Simulation summary

Q: What does PBEsol ΔSCF on r2SCAN+rVV10 geometries give for an O atom (bonded to C and Si, and to Ir of the surface) of intact adsorbed SiMe3(OMe) on pristine Ir(111) (coverage 0.98 per nm²) (remark: its lab check passed, but had no case like this)?
A: The O 1s core-level binding energy relative to EF (calibrated against one experimental peak) is 531.94 eV.

Task: estimate the LAK on r2SCAN geometries result for a Zn atom (bonded to 4 O; 3.81 Å from the defect) at interstitial H (charge -1; as a hydroxyl; nearest metals Zn at 2.5 Å, Zn at 2.6 Å, Zn at 2.7 Å, Zn at 3.0 Å and Zn at 3.0 Å) in Ga-Zn-O in the amorphous phase (Ga:Zn at. ratio 1:5) (remark: such values missed their lab check; a learned potential made the glass; it may ionize in a larger cell; metals trap two of the electrons, and in HSE06 such forms are almost never as stable as charge +1).
Answer: ⁶⁷Zn NMR quadrupolar coupling parameter C_Q -9.8 MHz

Task: estimate the transition-state theory on r2SCAN+rVV10 result for the reaction Si-O + HBr → Si-Br + H-O of one molecule with one Si-O bond in vitreous SiO₂ (at one 1.62 Å bond picked as typical, with the attacked Si bonded to 4 O, and the leaving O to 2 Si at an angle of 128° to the bond) (remark: not checked against measurements; a learned potential made the glass; rough, as the saddle's unstable mode wasn't resolved; no tunnelling or back reaction).
Answer: log₁₀ A (pre-exponential factor A in s⁻¹, with zero-point correction, 25 °C) 11.9, lg k at 400 °C (rate constant k in s⁻¹, reactant molecule already beside the bond) 5.1, reaction rate per bond at 400 °C in equilibrium with a gas reservoir at 1 bar (log10 of the value in s⁻¹) -7.7, log₁₀ A (pre-exponential factor A in s⁻¹, with zero-point correction, 400 °C) 12.2, lg k at 900 °C (rate constant k in s⁻¹, reactant molecule already beside the bond) 8.2 and reaction rate per bond at 900 °C in equilibrium with a gas reservoir at 1 bar (log10 of the value in s⁻¹) -2.3

Task: estimate the HSE06-D3//r2SCAN+rVV10 result for Zr(NMe2)4 adsorbed on Si(100)-(2×1), with one OH and one H on each dimer, and every OH on the same side of the row (coverage 0.85 per nm², intact) (remark: not checked against measurements; at best metastable, as a reacted form is lower in r2SCAN+rVV10).
Answer: E_ads (negative for stable adsorption) -1.32 eV